Task: estimate the HSE06 result for CuSrLiF$_6$ (#149).
Answer: lattice constant a 5.149 Å, lattice constant c 5.203 Å, density 3.783 g/cm³, mean distance to the nearest neighbour 1.962 Å, shortest distance from F to its first shell of neighbours 1.884 Å and longest distance from F to its first shell of neighbours 2.025 Å

Task: estimate the r2SCAN result for ordered Sn$_{0.4}$Si$_{0.5}$Ge$_{0.1}$ (#44).
Answer: highest zone-centre vibration of the computed cell 426.8 cm⁻¹ and energy of mixing from Sn2Si3 and Sn2Ge3 in the Imm2 structure 3.110 meV/atom